Simulation summary

Formula & Symmetry & Case & Method & Result \\
\hline
YCu$_{2}$Si$_{2}$ & I4/mmm, tetragonal & (103) face, outermost layer Cu, subsurface Si & DFT (r2SCAN) & vacuum work function 4.2 eV \\
Hf$_{2}$InN & P6$_{3}$/mmc, hexagonal & (10-10) face, outermost layer In (out of Hf$_{2}$In), subsurface 2 Hf (out of Hf$_{2}$In) and 2 N & DFT (r2SCAN) & In surface-atom displacement along the outward normal, referenced to the slab center -0.06 Å \\
TaSeS & R3m, rhombohedral & - & r2SCAN+rVV10 & calculated band gap of the monolayer 0.00 eV \\
CaFe2Ti2(PO4)6 & R3 & - & DFT (r2SCAN) & E$_{hull}$ 34 meV/atom; atomisation energy per atom 5.59 eV atom⁻¹; mass per unit volume 3.14 g/cm^3 \\